| Formula | Functional | Remark | Result |
|---|---|---|---|
| gas-phase reaction [BH2(OtBu)]2 → 2 BH2(OtBu) | ωB97M-V//PBE0-D3(BJ) | not checked against measurements | dissociation enthalpy at 298 K 50.4 kJ/mol; Gibbs energy of reaction at 298 K and 1 bar -11 kJ/mol; Gibbs energy of reaction at 500 K and 1 bar -56 kJ/mol; Gibbs energy of reaction at 700 K and 1 bar -99 kJ/mol |
| the gas-phase reaction [LaI3]2 → 2 LaI3 | ωB97M(2)//PBE0-D3(BJ) | not checked against measurements | dissociation enthalpy at 298 K 209.2 kJ/mol |
| gas-phase reaction [Cd(NEtMe)2]2 → 2 Cd(NEtMe)2 | r2SCAN-D4//PBE0-D3(BJ) | not checked against measurements | dissociation enthalpy at 298 K 141.8 kJ/mol |
| gas-phase reaction Cu4Cl4 → 4 CuCl | r2SCAN+rVV10//PBE0-D3(BJ) | not checked against measurements | dissociation enthalpy at 298 K 848.0 kJ/mol |
| gas-phase reaction [Lu(OtBu)3]2 → 2 Lu(OtBu)3 | r2SCAN-D4//PBE0-D3(BJ) | not checked against measurements | dissociation enthalpy at 298 K 329.7 kJ/mol |
| gas-phase reaction [VEt4]2 → 2 VEt4 | ωB97M(2)//PBE0-D3(BJ) | not checked against measurements; a ground state's spin is unsure; a species has a lower, rearranged form; the dimer is a loose pair | dissociation enthalpy at 298 K 14.0 kJ/mol |
| gas-phase reaction [Y(tBu)3]2 → 2 Y(tBu)3 | ωB97M-V//PBE0-D3(BJ) | not checked against measurements | dissociation enthalpy at 298 K 193.8 kJ/mol; Gibbs energy of reaction at 298 K and 1 bar 120 kJ/mol; Gibbs energy of reaction at 500 K and 1 bar 71 kJ/mol; Gibbs energy of reaction at 700 K and 1 bar 24 kJ/mol |
| gas-phase reaction [In(NMe2)]2 → 2 In(NMe2) | ωB97M(2)//PBE0-D3(BJ) | not checked against measurements | dissociation enthalpy at 298 K 117.0 kJ/mol |
| gas-phase reaction [Zn(NHtBu)2]2 → 2 Zn(NHtBu)2 | ωB97M-V//PBE0-D3(BJ) | not checked against measurements | dissociation enthalpy at 298 K 159.9 kJ/mol; Gibbs energy of reaction at 298 K and 1 bar 92 kJ/mol; Gibbs energy of reaction at 500 K and 1 bar 44 kJ/mol; Gibbs energy of reaction at 700 K and 1 bar -4 kJ/mol |
| the gas-phase reaction [AlMe2(NEt2)]2 → 2 AlMe2(NEt2) | ωB97M(2)//PBE0-D3(BJ) | not checked against measurements | dissociation enthalpy at 298 K 229.2 kJ/mol |
| gas-phase reaction [SiCl2]2 → 2 SiCl2 | PBE0-D3(BJ) | not checked against measurements | dissociation enthalpy at 298 K 105.0 kJ/mol; reaction entropy at 298 K and 1 bar 154 J/(mol K) |
| gas-phase reaction [Sc(NHMe)3]2 → 2 Sc(NHMe)3 | r2SCAN-D4//PBE0-D3(BJ) | not checked against measurements | dissociation enthalpy at 298 K 239.1 kJ/mol |
| gas-phase reaction [ZnCl(OiPr)]2 → 2 ZnCl(OiPr) | ωB97M-V//PBE0-D3(BJ) | not checked against measurements | dissociation enthalpy at 298 K 190.9 kJ/mol; Gibbs energy of reaction at 298 K and 1 bar 138 kJ/mol; Gibbs energy of reaction at 500 K and 1 bar 99 kJ/mol; Gibbs energy of reaction at 700 K and 1 bar 60 kJ/mol |
| gas-phase reaction [ZrH4]2 → 2 ZrH4 | ωB97M(2)//PBE0-D3(BJ) | not checked against measurements | dissociation enthalpy at 298 K 183.8 kJ/mol |
| gas-phase reaction Nb3F15 → 3 NbF5 | ωB97M-V//PBE0-D3(BJ) | not checked against measurements | dissociation enthalpy at 298 K 188.5 kJ/mol |
| gas-phase reaction [AlH3]2 → 2 AlH3 | ωB97M(2)//PBE0-D3(BJ) | not checked against measurements | dissociation enthalpy at 298 K 142.3 kJ/mol |
| the gas-phase reaction [Al(OEt)3]2 → 2 Al(OEt)3 | ωB97M(2)//PBE0-D3(BJ) | not checked against measurements | dissociation enthalpy at 298 K 274.3 kJ/mol |
| the gas-phase reaction [GaEt]2 → 2 GaEt | ωB97M-V//PBE0-D3(BJ) | - | dissociation enthalpy at 298 K 31.4 kJ/mol; Gibbs energy of reaction at 298 K and 1 bar -15 kJ/mol; Gibbs energy of reaction at 500 K and 1 bar -50 kJ/mol; Gibbs energy of reaction at 700 K and 1 bar -86 kJ/mol |
| gas-phase reaction [Sc(tBu)3]2 → 2 Sc(tBu)3 | PBE0-D3(BJ) | not checked against measurements; the functionals disagree widely; a species has a lower, rearranged form | dissociation enthalpy at 298 K 108.8 kJ/mol; reaction entropy at 298 K and 1 bar 253 J/(mol K) |
| gas-phase reaction [In(CF3)3]2 → 2 In(CF3)3 | ωB97M-V//PBE0-D3(BJ) in PySCF | the dimer is a loose pair | dissociation enthalpy at 298 K 82.3 kJ/mol |
| gas-phase reaction [ZnH(OtBu)]2 → 2 ZnH(OtBu) | r2SCAN-D4//PBE0-D3(BJ) | not checked against measurements | dissociation enthalpy at 298 K 168.1 kJ/mol |
| gas-phase reaction [In(OEt)3]2 → 2 In(OEt)3 | ωB97M(2)//PBE0-D3(BJ) | not checked against measurements | dissociation enthalpy at 298 K 232.4 kJ/mol |
| gas-phase reaction [BMe2(NMe2)]2 → 2 BMe2(NMe2) | ωB97M(2)//PBE0-D3(BJ) | not checked against measurements | dissociation enthalpy at 298 K 52.1 kJ/mol |
| gas-phase reaction [Sc(OMe)3]2 → 2 Sc(OMe)3 | ωB97M(2)//PBE0-D3(BJ) | not checked against measurements | dissociation enthalpy at 298 K 264.5 kJ/mol |